1. Ir4InSe8 (I-4m2), Rh substituting for Ir, 1 in 8: r2SCAN+SOC (remark: doubtful: it includes the strain energy of another functional's geometry) substitution energy -0.40 eV
2. Cu2HgGeS2Te2 (No. 42), magnesium atom occupying a copper lattice site, 1-in-8 replacement: vdW-DF-cx (remark: doubtful: it includes the strain energy of another functional's geometry) substitution energy -1.48 eV
3. PbO2 (Pnma), Au substituting for Pb, 1 in 8: r2SCAN meta-GGA substitution energy 3.67 eV
4. MnGaGe (No. 129), silicon atom occupying a germanium lattice site, 1-in-8 replacement: PET-OMat-S (machine-learned potential) substitution energy -0.23 eV